Calculated properties

| Crystal | Symmetry | Method | Remark | Enthalpy of mixing ΔH_mix from the Fm-3m end members Tl2VF6 and Tl2VCl6 [meV/atom] |
|---|---|---|---|---|
| Tl2VCl5F | I4mm | SCAN+rVV10 | doubtful: it includes the strain energy of another functional's geometry | -28.27 |